Calculated properties

r²SCAN shifted to the HSE06 gap run on orthorhombic CsKMgH4 (space group Cmcm) finished: photon energy hν at the 1 per micron onset of direct absorption = 4.20 eV, calculated absorption onset relative to the band gap = 0.24 eV, photon energy hν at the 10 per micron onset of direct absorption = 4.40 eV, 589 nm absorption coefficient due to k-conserving transitions = 0.00 per μm, ideal solar cell efficiency for a 0.5 μm thick absorber with direct absorption only = 0.0 %
r²SCAN+rVV10 shifted to the HSE06 gap run on triclinic C7H10FN3O3S (space group P-1) finished: photon energy hν at the 1 per micron onset of direct absorption = 4.95 eV, calculated absorption onset relative to the band gap = 0.12 eV, photon energy hν at the 10 per micron onset of direct absorption = 5.13 eV, 589 nm absorption coefficient due to k-conserving transitions = 0.00 per μm, ideal solar cell efficiency for a 0.5 μm thick absorber with direct absorption only = 0.0 %